| formula | case | method | remark | maximum adsorbate vibrational wavenumber (harmonic approximation) [cm-1] |
|---|---|---|---|---|
| NH2 on bare tetragonal rutile SnO2(110) | coverage 0.78 per nm², intact | r2SCAN+rVV10 | - | 3512 |
| AlCl3 adsorbed on fluorinated monoclinic ZrO2(-111), with 18.0 F per nm² | coverage 0.75 per nm², intact | r2SCAN+rVV10 | the surface is metastable, as it has a lower form; a bond of the surface opens | 633 |